Relaxed structures from a DFT study of these cases:
- C on N's site with added H near the interface of pseudomorphic Al0.25Ga0.75N on GaN(0001)
- C on N's site near the interface of pseudomorphic Al0.25Ga0.75N on GaN(0001)

They can include metastable forms and reference structures, such as a clean host or a free molecule. Learned potentials proposed many of the starting structures, and made any amorphous part.

A periodic cell (Al20CGa140HN159, charge +4), relaxed in r2SCAN:
321
Lattice="12.7344 0 0 0 11.0283 0 0 0 25.7721" pbc="T T T"
N 3.184 1.836 0.661
N 6.365 1.839 0.709
N 9.546 1.836 0.659
N 12.732 1.836 0.707
N 1.589 4.593 0.707
N 4.775 4.593 0.708
N 7.953 4.594 0.707
N 11.141 4.593 0.707
N 3.182 7.352 0.708
N 6.365 7.351 0.665
N 9.547 7.353 0.708
N 12.733 7.351 0.662
N 1.592 10.103 0.706
N 4.772 10.107 0.709
N 7.958 10.107 0.709
N 11.139 10.103 0.706
Ga 1.6 0.916 1.319
Ga 4.77 0.919 1.328
Ga 7.962 0.919 1.328
Ga 11.132 0.916 1.318
Ga 3.184 3.667 1.323
Ga 6.366 3.674 1.339
Ga 9.547 3.666 1.32
Ga 12.733 3.673 1.331
Ga 1.586 6.436 1.324
Ga 4.78 6.434 1.329
Ga 7.953 6.434 1.328
Ga 11.147 6.437 1.323
Ga -0.001 9.181 1.328
Ga 3.184 9.187 1.34
Ga 6.366 9.182 1.329
Ga 9.549 9.188 1.339
N 1.596 0.912 3.277
N 4.769 0.919 3.288
N 7.954 0.919 3.287
N 11.127 0.912 3.275
N 3.181 3.671 3.283
N 6.36 3.676 3.295
N 9.539 3.671 3.279
N 12.727 3.672 3.289
N 1.585 6.436 3.285
N 4.772 6.433 3.289
N 7.951 6.434 3.288
N 11.139 6.438 3.283
N 3.18 9.188 3.295
N 6.362 9.187 3.288
N 9.543 9.188 3.295
N 12.729 9.185 3.289
Ga 3.177 1.836 3.924
Ga 6.359 1.835 3.924
Ga 9.542 1.836 3.923
Ga 12.726 1.817 3.884
Ga 1.59 4.596 3.905
Ga 4.767 4.595 3.924
Ga 7.95 4.595 3.922
Ga 11.125 4.597 3.9
Ga 3.178 7.349 3.925
Ga 12.728 7.349 3.93
Ga 6.36 7.352 3.928
Ga 9.542 7.35 3.924
Ga 1.585 10.104 3.922
Ga 4.77 10.108 3.924
Ga 7.95 10.108 3.924
Ga 11.135 10.105 3.922
N 12.73 1.788 5.833
N 3.18 1.837 5.881
N 6.363 1.838 5.88
N 9.547 1.838 5.88
N 1.591 4.587 5.861
N 4.77 4.596 5.881
N 7.952 4.597 5.879
N 11.128 4.591 5.852
N 3.182 7.349 5.883
N 9.546 7.35 5.882
N 12.732 7.341 5.891
N 6.364 7.353 5.883
N 1.59 10.101 5.88
N 4.773 10.109 5.88
N 7.955 10.109 5.88
N 11.138 10.1 5.88
Ga 12.721 3.614 6.411
Ga 1.593 0.908 6.511
Ga 4.774 0.918 6.519
Ga 7.955 0.918 6.518
Ga 11.136 0.908 6.511
Ga 3.18 3.674 6.518
Ga 6.363 3.675 6.518
Ga 9.544 3.676 6.515
Ga 1.598 6.424 6.523
Ga 4.775 6.433 6.523
Ga 7.955 6.433 6.521
Ga 11.134 6.425 6.519
Ga 3.184 9.188 6.521
Ga 6.365 9.192 6.52
Ga 9.547 9.189 6.52
Ga 12.733 9.184 6.521
H 0.058 4.806 8.079
C 12.727 3.771 8.438
N 1.586 0.934 8.467
N 4.775 0.923 8.472
N 7.954 0.923 8.472
N 11.146 0.938 8.468
N 3.22 3.674 8.475
N 6.363 3.678 8.473
N 9.505 3.678 8.472
N 1.609 6.436 8.488
N 4.776 6.442 8.477
N 7.954 6.443 8.476
N 11.125 6.437 8.484
N 3.182 9.206 8.475
N 6.365 9.198 8.473
N 9.549 9.205 8.475
N 12.732 9.193 8.476
Ga 3.186 1.838 9.117
Ga 6.362 1.841 9.119
Ga 9.539 1.841 9.115
Ga 0 1.864 9.105
Ga 4.79 4.609 9.125
Ga 7.931 4.61 9.124
Ga 3.187 7.374 9.123
Ga 6.362 7.365 9.119
Ga 9.537 7.373 9.121
Ga 12.732 7.356 9.125
Ga 1.583 10.12 9.117
Ga 4.774 10.118 9.119
Ga 7.951 10.118 9.119
Ga 11.143 10.123 9.116
Ga 1.694 4.604 9.2
Ga 11.034 4.606 9.18
N 3.186 1.847 11.066
N 6.367 1.843 11.07
N 9.549 1.847 11.065
N 0.001 1.858 11.057
N 1.616 4.612 11.122
N 4.777 4.605 11.075
N 7.958 4.606 11.074
N 11.12 4.611 11.11
N 0.002 7.359 11.073
N 3.188 7.363 11.074
N 6.369 7.36 11.067
N 9.55 7.362 11.072
N 1.589 10.123 11.068
N 4.78 10.118 11.07
N 7.957 10.118 11.069
N 11.147 10.123 11.068
Ga 1.593 0.932 11.714
Ga 4.777 0.924 11.718
Ga 7.96 0.924 11.717
Ga 11.144 0.932 11.712
Ga 0.001 3.69 11.711
Ga 3.204 3.672 11.743
Ga 6.368 3.68 11.712
Ga 9.535 3.674 11.738
Ga 4.779 6.443 11.722
Ga 7.959 6.443 11.721
Ga 1.598 6.456 11.736
Ga 11.143 6.455 11.732
Ga 0.002 9.2 11.717
Ga 3.185 9.203 11.707
Ga 6.369 9.196 11.718
Ga 9.553 9.204 11.706
N 3.185 9.198 13.649
N 9.552 9.198 13.648
N 1.622 0.945 13.668
N 4.746 0.942 13.672
N 7.99 0.942 13.671
N 11.114 0.945 13.667
N 3.19 3.644 13.687
N 9.548 3.645 13.684
N 0.001 3.684 13.652
N 6.369 3.681 13.652
N 1.563 6.461 13.684
N 4.807 6.457 13.674
N 7.93 6.457 13.674
N 11.174 6.46 13.681
N 0.001 9.162 13.671
N 6.368 9.161 13.671
Ga 0 1.844 14.294
Al 3.184 1.839 14.285
Ga 6.367 1.842 14.295
Al 9.551 1.84 14.283
Ga 1.593 4.603 14.297
Ga 4.779 4.603 14.301
Ga 7.956 4.603 14.3
Ga 11.142 4.602 14.297
Al 0.001 7.362 14.287
Ga 3.186 7.361 14.299
Al 6.367 7.358 14.282
Ga 9.549 7.361 14.297
Ga 1.591 10.117 14.292
Ga 4.776 10.115 14.294
Ga 7.958 10.114 14.293
Ga 11.143 10.117 14.292
N 3.185 1.839 16.176
N 9.553 1.839 16.175
N 0.002 1.876 16.247
N 6.369 1.875 16.247
N 1.563 4.58 16.249
N 11.175 4.58 16.248
N 0.002 7.356 16.178
N 3.187 7.391 16.25
N 6.37 7.355 16.174
N 9.552 7.39 16.248
N 1.624 10.095 16.245
N 4.747 10.094 16.247
N 7.991 10.094 16.246
N 11.114 10.095 16.245
N 4.809 4.581 16.251
N 7.93 4.58 16.25
Al 0.002 3.678 16.848
Al 6.369 3.677 16.85
Al 3.185 9.193 16.848
Al 9.553 9.193 16.847
Ga 1.599 0.924 16.853
Ga 4.772 0.924 16.853
Ga 7.966 0.924 16.852
Ga 11.139 0.924 16.852
Ga 3.185 3.671 16.852
Ga 9.553 3.67 16.852
Ga 1.588 6.439 16.853
Ga 4.784 6.44 16.854
Ga 7.954 6.44 16.854
Ga 11.15 6.439 16.853
Ga 0.002 9.187 16.852
Ga 6.369 9.185 16.851
N 0.001 3.677 18.741
N 6.368 3.676 18.742
N 3.184 9.192 18.74
N 9.551 9.191 18.74
N 1.624 0.939 18.809
N 4.744 0.938 18.808
N 7.992 0.938 18.808
N 11.111 0.938 18.808
N 3.184 3.639 18.809
N 9.552 3.639 18.809
N 1.561 6.453 18.809
N 4.809 6.453 18.81
N 7.928 6.453 18.809
N 11.175 6.452 18.809
N 0.001 9.154 18.808
N 6.368 9.153 18.808
Ga 0 1.844 19.41
Al 3.184 1.837 19.408
Ga 6.367 1.843 19.41
Al 9.551 1.837 19.408
Ga 1.587 4.592 19.409
Ga 4.781 4.592 19.409
Ga 7.954 4.592 19.409
Ga 11.148 4.592 19.409
Al 0 7.352 19.407
Ga 3.184 7.359 19.409
Al 6.367 7.352 19.408
Ga 9.551 7.359 19.409
Ga 1.597 10.106 19.409
Ga 4.771 10.106 19.409
Ga 7.964 10.106 19.409
Ga 11.137 10.106 19.409
N 3.184 1.837 21.301
N 9.551 1.837 21.301
N 0.001 7.351 21.301
N 6.368 7.351 21.302
N 0.001 1.874 21.37
N 6.368 1.874 21.369
N 1.56 4.575 21.369
N 4.808 4.576 21.369
N 7.927 4.576 21.369
N 11.175 4.576 21.369
N 3.185 7.388 21.369
N 9.551 7.388 21.369
N 1.625 10.09 21.369
N 4.744 10.089 21.369
N 7.992 10.09 21.369
N 11.111 10.089 21.369
Ga 1.598 0.92 21.966
Ga 4.771 0.92 21.966
Ga 7.965 0.92 21.966
Ga 11.137 0.92 21.966
Al 0.001 3.674 21.966
Ga 3.185 3.668 21.965
Al 6.368 3.674 21.967
Ga 9.551 3.668 21.965
Ga 1.587 6.435 21.965
Ga 4.782 6.435 21.966
Ga 7.954 6.435 21.966
Ga 11.149 6.435 21.965
Ga 0.001 9.182 21.964
Al 3.185 9.188 21.967
Ga 6.368 9.182 21.966
Al 9.551 9.188 21.966
N 1.623 0.936 23.927
N 4.74 0.936 23.927
N 7.989 0.936 23.927
N 11.106 0.936 23.927
N 3.182 3.635 23.927
N 9.548 3.635 23.927
N 6.364 3.674 23.865
N 12.732 3.674 23.865
N 1.556 6.451 23.927
N 4.807 6.451 23.928
N 7.923 6.451 23.928
N 11.174 6.452 23.927
N 6.365 9.149 23.928
N 12.732 9.149 23.926
N 3.182 9.188 23.865
N 9.548 9.188 23.865
Al 3.181 1.835 24.528
Ga 6.364 1.839 24.522
Al 9.546 1.835 24.527
Ga 12.731 1.838 24.519
Ga 1.586 4.591 24.519
Ga 4.776 4.591 24.52
Ga 7.952 4.591 24.52
Ga 11.142 4.591 24.519
Al 6.364 7.35 24.531
Al 12.731 7.35 24.529
Ga 3.181 7.353 24.521
Ga 9.547 7.353 24.521
Ga 1.592 10.103 24.519
Ga 4.769 10.105 24.522
Ga 7.959 10.104 24.522
Ga 11.136 10.103 24.519

A periodic cell (Al20CGa140HN159), relaxed in r2SCAN:
321
Lattice="12.7344 0 0 0 11.0283 0 0 0 25.7721" pbc="T T T"
N -0.001 1.834 0.707
N 3.185 1.834 0.659
N 6.366 1.837 0.709
N 9.547 1.834 0.659
N 1.59 4.591 0.707
N 4.777 4.592 0.707
N 7.955 4.592 0.707
N 11.142 4.591 0.707
N -0.001 7.349 0.661
N 6.366 7.349 0.664
N 3.184 7.35 0.708
N 9.549 7.35 0.708
N 1.593 10.101 0.706
N 4.773 10.105 0.709
N 7.959 10.105 0.709
N 11.14 10.101 0.706
Ga 1.6 0.915 1.325
Ga 4.77 0.918 1.334
Ga 7.962 0.918 1.334
Ga 11.132 0.915 1.325
Ga -0.001 3.672 1.339
Ga 3.185 3.666 1.328
Ga 6.366 3.673 1.345
Ga 9.547 3.666 1.328
Ga 1.586 6.434 1.331
Ga 4.78 6.433 1.334
Ga 7.952 6.433 1.334
Ga 11.146 6.434 1.331
Ga -0.001 9.179 1.334
Ga 3.183 9.185 1.346
Ga 6.366 9.181 1.335
Ga 9.549 9.185 1.346
N 1.601 0.907 3.277
N 4.774 0.915 3.29
N 7.958 0.915 3.29
N 11.131 0.907 3.277
N -0.001 3.667 3.291
N 3.188 3.666 3.281
N 6.366 3.672 3.297
N 9.544 3.666 3.281
N 1.589 6.432 3.285
N 4.776 6.429 3.29
N 7.955 6.429 3.29
N 11.143 6.432 3.285
N -0.001 9.18 3.291
N 3.184 9.183 3.297
N 6.366 9.183 3.291
N 9.547 9.183 3.297
Ga -0.001 1.813 3.89
Ga 3.184 1.833 3.928
Ga 6.366 1.833 3.928
Ga 9.549 1.833 3.928
Ga 1.599 4.591 3.911
Ga 4.774 4.591 3.928
Ga 7.958 4.591 3.928
Ga 11.134 4.591 3.911
Ga -0.001 7.343 3.935
Ga 3.183 7.345 3.929
Ga 6.366 7.348 3.932
Ga 9.549 7.345 3.929
Ga 1.591 10.1 3.926
Ga 4.776 10.105 3.928
Ga 7.957 10.105 3.928
Ga 11.141 10.1 3.926
N -0.001 1.78 5.834
N 3.183 1.834 5.884
N 6.366 1.835 5.884
N 9.55 1.834 5.884
N 1.597 4.583 5.858
N 4.775 4.592 5.883
N 7.957 4.592 5.883
N 11.136 4.582 5.858
N -0.001 7.336 5.894
N 3.183 7.344 5.885
N 6.366 7.35 5.886
N 9.549 7.344 5.885
N 1.592 10.095 5.883
N 4.774 10.106 5.884
N 7.958 10.106 5.884
N 11.14 10.095 5.883
Ga -0.001 3.606 6.42
Ga 1.595 0.904 6.513
Ga 4.775 0.916 6.521
Ga 7.957 0.916 6.521
Ga 11.137 0.904 6.513
Ga 3.182 3.674 6.522
Ga 6.366 3.674 6.521
Ga 9.55 3.674 6.522
Ga 1.598 6.416 6.525
Ga 4.776 6.429 6.524
Ga 7.956 6.429 6.524
Ga 11.134 6.416 6.525
Ga -0.001 9.178 6.523
Ga 3.184 9.183 6.522
Ga 6.366 9.188 6.522
Ga 9.548 9.183 6.522
H 12.729 4.784 8.039
N 1.587 0.931 8.47
N 4.777 0.921 8.476
N 7.954 0.92 8.476
N 11.144 0.93 8.47
N 3.227 3.675 8.479
N 6.366 3.678 8.477
N 9.505 3.675 8.479
C -0.001 3.771 8.453
N 1.609 6.435 8.489
N 4.777 6.441 8.48
N 7.954 6.441 8.48
N 11.123 6.435 8.49
N 3.184 9.203 8.479
N 6.366 9.196 8.477
N 9.548 9.203 8.479
N 12.733 9.188 8.479
Ga 3.189 1.841 9.111
Ga 6.366 1.841 9.115
Ga 9.543 1.84 9.111
Ga 12.733 1.866 9.091
Ga 4.793 4.604 9.121
Ga 7.939 4.604 9.121
Ga -0.001 7.347 9.12
Ga 3.187 7.366 9.117
Ga 6.366 7.361 9.115
Ga 9.544 7.366 9.117
Ga 1.586 10.118 9.112
Ga 4.777 10.116 9.115
Ga 7.955 10.116 9.115
Ga 11.146 10.118 9.112
Ga 1.68 4.591 9.184
Ga 11.052 4.591 9.185
N 3.185 1.848 11.066
N 6.366 1.845 11.072
N 9.548 1.848 11.066
N -0.001 1.859 11.053
N 1.617 4.613 11.122
N 4.777 4.607 11.078
N 7.955 4.607 11.078
N 11.115 4.613 11.122
N -0.001 7.359 11.074
N 3.186 7.364 11.075
N 6.366 7.362 11.069
N 9.547 7.364 11.075
N 1.587 10.124 11.069
N 4.778 10.12 11.072
N 7.954 10.12 11.072
N 11.145 10.124 11.069
Ga 1.589 0.936 11.704
Ga 4.774 0.927 11.711
Ga 7.958 0.927 11.711
Ga 11.143 0.935 11.704
Ga -0.001 3.695 11.7
Ga 3.199 3.678 11.734
Ga 6.366 3.684 11.706
Ga 9.533 3.678 11.735
Ga 4.777 6.445 11.715
Ga 7.955 6.445 11.715
Ga 1.595 6.454 11.727
Ga 11.137 6.455 11.727
Ga -0.001 9.199 11.71
Ga 3.183 9.204 11.7
Ga 6.366 9.197 11.712
Ga 9.549 9.204 11.7
N 12.733 3.686 13.649
N 3.182 9.2 13.648
N 9.55 9.2 13.648
N 1.62 0.948 13.666
N 4.744 0.944 13.671
N 7.988 0.944 13.671
N 11.112 0.948 13.666
N 3.188 3.646 13.687
N 9.544 3.646 13.687
N 6.366 3.683 13.652
N 1.56 6.464 13.683
N 4.805 6.459 13.675
N 7.927 6.459 13.675
N 11.172 6.465 13.683
N 6.366 9.162 13.672
N 12.733 9.164 13.67
Ga -0.001 1.849 14.287
Al 3.183 1.843 14.279
Ga 6.366 1.845 14.29
Al 9.549 1.843 14.279
Ga 1.591 4.604 14.289
Ga 4.777 4.604 14.296
Ga 7.954 4.604 14.296
Ga 11.141 4.604 14.289
Al -0.001 7.364 14.282
Ga 3.184 7.364 14.292
Al 6.366 7.36 14.277
Ga 9.548 7.364 14.292
Ga 1.59 10.12 14.286
Ga 4.774 10.117 14.288
Ga 7.957 10.117 14.288
Ga 11.142 10.12 14.286
N 3.182 1.842 16.171
N 9.55 1.842 16.171
N -0.001 1.88 16.243
N 6.366 1.88 16.245
N 1.56 4.583 16.245
N 4.806 4.584 16.249
N 7.926 4.584 16.249
N 11.172 4.584 16.245
N -0.001 7.36 16.174
N 3.184 7.395 16.247
N 6.366 7.358 16.17
N 9.549 7.395 16.247
N 1.622 10.098 16.242
N 4.744 10.097 16.244
N 7.989 10.097 16.244
N 11.11 10.098 16.242
Ga 1.596 0.928 16.849
Ga 4.768 0.928 16.849
Ga 7.964 0.928 16.85
Ga 11.136 0.928 16.849
Ga 3.182 3.674 16.849
Al 6.366 3.681 16.848
Ga 9.55 3.674 16.849
Al 12.733 3.682 16.844
Ga 1.585 6.443 16.849
Ga 11.147 6.443 16.849
Ga -0.001 9.191 16.849
Al 3.182 9.197 16.845
Ga 6.366 9.189 16.849
Al 9.55 9.197 16.845
Ga 4.781 6.444 16.851
Ga 7.951 6.443 16.851
N 6.366 3.679 18.737
N 12.733 3.68 18.735
N 3.182 9.195 18.735
N 9.55 9.195 18.735
N 1.623 0.942 18.805
N 4.741 0.941 18.805
N 7.991 0.942 18.805
N 11.109 0.942 18.805
N 3.182 3.641 18.805
N 9.55 3.641 18.805
N 1.558 6.456 18.805
N 4.807 6.456 18.806
N 7.925 6.456 18.806
N 11.174 6.456 18.805
N 6.366 9.156 18.805
N 12.733 9.156 18.805
Ga -0.001 1.848 19.409
Al 3.183 1.841 19.408
Ga 6.366 1.848 19.41
Al 9.55 1.841 19.408
Ga 1.585 4.595 19.409
Ga 4.78 4.595 19.41
Ga 7.952 4.595 19.41
Ga 11.147 4.595 19.409
Al -0.001 7.356 19.407
Ga 3.182 7.363 19.409
Al 6.366 7.356 19.409
Ga 9.55 7.363 19.409
Ga 1.596 10.11 19.409
Ga 4.769 10.109 19.409
Ga 7.963 10.109 19.409
Ga 11.136 10.11 19.409
N 3.183 1.839 21.296
N 9.55 1.839 21.296
N -0.001 7.353 21.296
N 6.366 7.354 21.297
N -0.001 1.877 21.366
N 6.366 1.877 21.366
N 1.558 4.577 21.366
N 4.807 4.578 21.366
N 7.925 4.577 21.366
N 11.174 4.577 21.366
N 3.183 7.392 21.366
N 9.55 7.392 21.366
N 1.624 10.091 21.366
N 4.742 10.091 21.366
N 7.99 10.091 21.366
N 11.108 10.091 21.366
Ga 1.597 0.924 21.97
Ga 4.768 0.923 21.97
Ga 7.964 0.923 21.97
Ga 11.135 0.923 21.97
Ga 3.182 3.67 21.969
Al 6.366 3.677 21.97
Ga 9.549 3.67 21.969
Al 12.733 3.677 21.97
Ga 1.584 6.438 21.969
Ga 4.781 6.438 21.97
Ga 7.951 6.438 21.97
Ga 11.148 6.438 21.969
Ga -0.001 9.184 21.969
Al 3.183 9.191 21.971
Ga 6.366 9.184 21.971
Al 9.549 9.191 21.971
N 1.626 0.937 23.925
N 4.74 0.937 23.925
N 7.992 0.938 23.925
N 11.106 0.937 23.925
N 3.183 3.635 23.925
N 9.549 3.635 23.925
N 6.366 3.675 23.862
N 12.733 3.675 23.862
N 1.556 6.452 23.925
N 4.809 6.452 23.925
N 7.923 6.452 23.925
N 11.176 6.452 23.925
N -0.001 9.148 23.924
N 6.366 9.149 23.927
N 3.183 9.189 23.862
N 9.549 9.189 23.862
Ga -0.001 1.84 24.526
Al 3.184 1.836 24.534
Ga 6.366 1.841 24.529
Al 9.549 1.836 24.534
Ga 1.587 4.592 24.527
Ga 4.779 4.592 24.527
Ga 7.953 4.592 24.527
Ga 11.145 4.592 24.527
Al -0.001 7.351 24.536
Ga 3.183 7.355 24.528
Al 6.366 7.351 24.538
Ga 9.549 7.355 24.528
Ga 1.595 10.104 24.527
Ga 4.771 10.106 24.529
Ga 7.961 10.106 24.529
Ga 11.138 10.104 24.527

A periodic cell (Al20CGa140HN159, charge +1, net moment 1 μB), relaxed in r2SCAN:
321
Lattice="12.7344 0 0 0 11.0283 0 0 0 25.7721" pbc="T T T"
N 0.005 1.844 0.71
N 3.191 1.841 0.662
N 6.373 1.845 0.713
N 9.555 1.843 0.664
N 1.597 4.601 0.709
N 4.785 4.601 0.708
N 7.962 4.6 0.711
N 11.148 4.6 0.71
N 0.004 7.36 0.661
N 3.191 7.361 0.708
N 6.373 7.358 0.667
N 9.554 7.361 0.71
N 1.599 10.112 0.709
N 4.78 10.114 0.712
N 7.965 10.114 0.713
N 11.145 10.113 0.711
Ga 1.605 0.926 1.326
Ga 4.777 0.927 1.332
Ga 7.97 0.928 1.335
Ga 11.141 0.927 1.328
Ga 0.006 3.682 1.336
Ga 3.194 3.673 1.321
Ga 6.374 3.681 1.343
Ga 9.555 3.674 1.328
Ga 1.593 6.447 1.321
Ga 4.787 6.442 1.331
Ga 7.959 6.441 1.332
Ga 11.153 6.445 1.326
Ga 0.005 9.191 1.331
Ga 3.19 9.196 1.343
Ga 6.373 9.19 1.333
Ga 9.556 9.196 1.345
N 1.604 0.924 3.283
N 4.782 0.926 3.292
N 7.968 0.928 3.295
N 11.143 0.925 3.287
N 0.008 3.685 3.292
N 3.199 3.676 3.277
N 6.375 3.682 3.299
N 9.553 3.679 3.287
N 4.783 6.441 3.29
N 7.962 6.441 3.292
N 11.148 6.448 3.283
N 1.596 6.452 3.277
N 0.005 9.197 3.291
N 3.19 9.198 3.297
N 6.373 9.195 3.293
N 9.555 9.198 3.3
Ga 0.007 1.837 3.908
Ga 3.19 1.843 3.926
Ga 6.374 1.844 3.928
Ga 9.558 1.846 3.934
Ga 1.613 4.612 3.886
Ga 4.783 4.602 3.923
Ga 7.965 4.602 3.927
Ga 11.141 4.608 3.907
Ga 0.003 7.36 3.925
Ga 3.189 7.36 3.923
Ga 6.371 7.359 3.93
Ga 9.553 7.359 3.926
Ga 1.596 10.116 3.925
Ga 4.782 10.117 3.927
Ga 7.962 10.117 3.928
Ga 11.147 10.117 3.926
N 1.643 4.626 5.832
N 0.016 1.842 5.859
N 3.191 1.843 5.884
N 6.377 1.843 5.886
N 9.566 1.849 5.895
N 4.789 4.601 5.881
N 7.968 4.603 5.886
N 11.149 4.611 5.857
N 0.004 7.357 5.884
N 3.192 7.362 5.88
N 6.372 7.359 5.886
N 9.554 7.36 5.884
N 1.597 10.114 5.883
N 4.782 10.116 5.885
N 7.964 10.119 5.886
N 11.15 10.116 5.886
Ga 0.062 3.717 6.417
Ga 1.599 0.924 6.52
Ga 4.785 0.924 6.521
Ga 7.97 0.928 6.526
Ga 11.163 0.924 6.524
Ga 3.2 3.681 6.511
Ga 6.377 3.681 6.522
Ga 9.563 3.693 6.524
Ga 1.603 6.446 6.512
Ga 4.782 6.438 6.519
Ga 7.963 6.44 6.524
Ga 11.145 6.439 6.52
Ga 0.007 9.195 6.522
Ga 3.192 9.197 6.52
Ga 6.373 9.198 6.523
Ga 9.555 9.199 6.522
H 11.777 3.094 8.06
C 12.651 3.635 8.441
N 1.617 0.887 8.477
N 4.78 0.918 8.476
N 7.964 0.928 8.48
N 11.155 0.908 8.49
N 3.17 3.673 8.468
N 6.355 3.677 8.478
N 9.541 3.695 8.489
N 1.58 6.422 8.469
N 4.771 6.43 8.473
N 7.949 6.437 8.478
N 11.119 6.473 8.477
N 0 9.19 8.478
N 3.189 9.177 8.477
N 6.366 9.194 8.477
N 9.54 9.2 8.478
Ga 3.19 1.833 9.117
Ga 6.367 1.839 9.121
Ga 9.554 1.843 9.128
Ga 1.57 4.581 9.104
Ga 4.761 4.596 9.118
Ga 7.939 4.6 9.124
Ga 3.177 7.338 9.118
Ga 6.356 7.356 9.118
Ga 9.524 7.373 9.126
Ga 12.727 7.355 9.119
Ga 1.599 10.084 9.125
Ga 4.774 10.108 9.12
Ga 7.95 10.12 9.122
Ga 11.135 10.1 9.124
Ga 0.048 1.751 9.198
Ga 11.086 4.68 9.191
N 0.001 1.81 11.123
N 3.179 1.834 11.067
N 6.363 1.836 11.072
N 9.549 1.84 11.076
N 1.574 4.587 11.057
N 4.76 4.594 11.069
N 7.948 4.597 11.075
N 11.114 4.612 11.12
N 3.174 7.342 11.069
N 6.358 7.352 11.067
N 9.539 7.353 11.077
N 12.726 7.351 11.068
N 1.588 10.103 11.076
N 4.772 10.108 11.072
N 7.95 10.113 11.074
N 11.138 10.105 11.077
Ga 1.606 0.905 11.743
Ga 4.772 0.918 11.718
Ga 7.954 0.921 11.721
Ga 11.128 0.908 11.737
Ga 3.171 3.671 11.714
Ga 6.355 3.675 11.708
Ga 9.53 3.672 11.736
Ga 12.721 3.671 11.711
Ga 1.58 6.427 11.714
Ga 4.77 6.431 11.717
Ga 7.947 6.434 11.722
Ga 11.133 6.453 11.742
Ga 3.183 9.182 11.708
Ga 6.362 9.188 11.718
Ga 9.541 9.193 11.713
Ga 12.731 9.187 11.723
N 6.359 3.676 13.65
N 3.179 9.187 13.65
N 1.623 0.932 13.688
N 4.74 0.936 13.673
N 7.984 0.937 13.675
N 11.103 0.933 13.686
N 3.175 3.639 13.669
N 9.54 3.639 13.685
N 12.726 3.675 13.652
N 1.554 6.447 13.669
N 4.8 6.45 13.671
N 7.921 6.451 13.675
N 11.166 6.457 13.688
N 6.362 9.154 13.673
N 9.544 9.191 13.654
N 12.73 9.154 13.676
Al 3.182 1.839 14.286
Ga 6.362 1.839 14.296
Al 9.543 1.836 14.291
Ga 12.729 1.836 14.299
Ga 1.584 4.593 14.296
Ga 4.767 4.594 14.294
Ga 7.948 4.596 14.3
Ga 11.135 4.595 14.299
Ga 3.178 7.349 14.294
Al 6.36 7.352 14.282
Ga 9.541 7.355 14.303
Al 12.732 7.353 14.287
Ga 1.589 10.104 14.302
Ga 4.77 10.108 14.295
Ga 7.952 10.11 14.297
Ga 11.137 10.105 14.302
N 3.182 1.84 16.175
N 9.547 1.838 16.179
N 6.364 1.875 16.248
N 12.731 1.874 16.25
N 1.557 4.577 16.247
N 4.802 4.578 16.246
N 11.169 4.578 16.25
N 3.18 7.388 16.246
N 6.363 7.353 16.172
N 12.733 7.353 16.176
N 4.741 10.092 16.247
N 7.986 10.092 16.249
N 7.923 4.579 16.25
N 9.546 7.389 16.252
N 1.62 10.091 16.251
N 11.109 10.09 16.252
Ga 1.596 0.923 16.855
Ga 4.767 0.923 16.855
Ga 7.961 0.923 16.857
Ga 11.133 0.923 16.857
Ga 3.18 3.67 16.856
Al 6.362 3.677 16.851
Ga 9.546 3.67 16.857
Al 12.731 3.677 16.851
Ga 1.583 6.437 16.856
Ga 4.778 6.437 16.854
Ga 7.947 6.438 16.857
Ga 11.145 6.438 16.856
Al 3.181 9.19 16.851
Ga 6.363 9.184 16.855
Al 9.546 9.191 16.854
Ga 12.732 9.183 16.858
N 6.365 3.678 18.74
N 12.733 3.678 18.74
N 3.183 9.191 18.74
N 9.549 9.192 18.742
N 1.624 0.94 18.809
N 4.741 0.939 18.809
N 7.99 0.94 18.811
N 11.108 0.94 18.811
N 3.182 3.64 18.809
N 9.549 3.64 18.81
N 1.558 6.454 18.81
N 4.807 6.454 18.808
N 7.924 6.454 18.81
N 11.174 6.454 18.81
N 6.365 9.154 18.809
N 12.733 9.154 18.811
Ga -0.001 1.847 19.414
Al 3.183 1.84 19.412
Ga 6.366 1.847 19.414
Al 9.549 1.84 19.413
Ga 1.585 4.593 19.414
Ga 4.78 4.594 19.414
Ga 7.951 4.594 19.414
Ga 11.147 4.594 19.414
Al -0.001 7.354 19.413
Ga 3.183 7.36 19.414
Al 6.366 7.354 19.413
Ga 9.549 7.361 19.414
Ga 1.597 10.108 19.413
Ga 4.769 10.107 19.414
Ga 7.963 10.108 19.415
Ga 11.135 10.108 19.415
N 3.185 1.841 21.301
N 9.551 1.841 21.302
N 0.001 7.355 21.301
N 6.368 7.356 21.301
N 0.001 1.879 21.371
N 6.368 1.879 21.371
N 1.56 4.579 21.371
N 4.809 4.579 21.371
N 7.927 4.579 21.371
N 11.176 4.579 21.371
N 3.185 7.393 21.371
N 9.551 7.393 21.371
N 1.626 10.093 21.37
N 4.744 10.093 21.371
N 7.992 10.093 21.372
N 11.11 10.093 21.371
Ga 1.599 0.926 21.971
Ga 4.771 0.925 21.971
Ga 7.966 0.926 21.972
Ga 11.137 0.926 21.971
Al 0.001 3.679 21.972
Ga 3.185 3.672 21.971
Al 6.368 3.679 21.973
Ga 9.551 3.672 21.971
Ga 1.587 6.44 21.971
Ga 4.783 6.44 21.971
Ga 7.953 6.44 21.972
Ga 11.149 6.44 21.971
Ga 0.001 9.186 21.97
Al 3.185 9.194 21.972
Ga 6.368 9.186 21.973
Al 9.551 9.194 21.973
N 1.629 0.943 23.929
N 4.744 0.943 23.929
N 7.996 0.943 23.93
N 11.11 0.943 23.93
N 3.187 3.64 23.929
N 9.553 3.64 23.93
N 0.002 3.681 23.867
N 6.37 3.68 23.866
N 1.56 6.458 23.929
N 4.814 6.458 23.929
N 7.926 6.457 23.93
N 11.179 6.458 23.929
N 0.002 9.155 23.928
N 3.187 9.195 23.866
N 6.37 9.155 23.931
N 9.552 9.195 23.867
Ga 0.003 1.846 24.525
Al 3.187 1.842 24.534
Ga 6.37 1.846 24.528
Al 9.553 1.842 24.536
Ga 1.591 4.598 24.524
Ga 4.783 4.598 24.525
Ga 7.958 4.598 24.527
Ga 11.148 4.598 24.525
Al 0.002 7.358 24.533
Ga 3.188 7.362 24.525
Al 6.37 7.357 24.538
Ga 9.552 7.361 24.527
Ga 1.598 10.111 24.526
Ga 4.775 10.112 24.528
Ga 7.965 10.112 24.529
Ga 11.141 10.111 24.527
